## hexagonal silicon carbide (P63mc, no. 186), wurtzite structure, in shear on (10-10) along [-12-10], other stresses relaxed
GGA-PBEsol results
remark: the same calculation in r2SCAN missed its lab check
ideal shear strength τ_max (first peak of true stress vs. strain): 33.9 GPa

## cubic vanadium mononitride (Fm-3m, no. 225), in shear on (111) along [11-2], other stresses relaxed
RPBE results
remark: the same calculation in r2SCAN missed its lab check; in r2SCAN the structure is unstable, or nearly so, even before it's strained; another distortion may set in much earlier; earlier instabilities weren't tested
ideal shear strength τ_max (first peak of true stress vs. strain): 42.4 GPa

## cubic aluminum antimonide (F-43m, no. 216), in shear on (111) along [11-2], other stresses relaxed
HSE06 on r2SCAN geometries results
remark: the same calculation in r2SCAN missed its lab check
ideal shear strength (estimated at the r2SCAN peak strain): 4.50 GPa

## C (P63/mmc), graphitic structure, in shear on (10-10) along [-12-10], other stresses relaxed
optB88-vdW results
remark: the same calculation in r2SCAN+rVV10 missed its lab check; in r2SCAN+rVV10 an instability sets in before the peak
ideal shear strength τ_max (first peak of true stress vs. strain): 105.8 GPa

## Ge (Fd-3m), ordered alloy with Pb on 1 of 16 Ge sites, neutral Ge15Pb cell of symmetry F-43m, in shear on (111) along [11-2], other stresses relaxed
HSE06 on r2SCAN geometries results
remark: not checked against measurements; a rough estimate, from a coarse k-mesh; earlier instabilities weren't tested
ideal shear strength (estimated at the r2SCAN peak strain): 5.44 GPa

## cubic boron arsenide (F-43m, no. 216), under a constant hydrostatic pressure of 8 GPa, in shear on (111) along [11-2], other stresses relaxed, stress and strain counted from the hydrostatic state
GGA-PBEsol results
remark: not checked against measurements; another distortion may set in much earlier
ideal shear strength τ_max (first peak of true stress vs. strain): 18.6 GPa
engineering shear strain at peak shear stress: 45.5 %

## hexagonal tungsten diselenide (P63/mmc, no. 194), 2H polytype, in shear on (10-10) along [-12-10], other stresses relaxed
rev-vdW-DF2 results
remark: the same calculation in r2SCAN+rVV10 missed its lab check
ideal shear strength τ_max (first peak of true stress vs. strain): 9.23 GPa

## cubic zinc telluride (F-43m, no. 216), in shear on (111) along [11-2], other stresses relaxed
RPBE results
remark: the same calculation in r2SCAN missed its lab check; another distortion may set in much earlier
ideal shear strength τ_max (first peak of true stress vs. strain): 3.50 GPa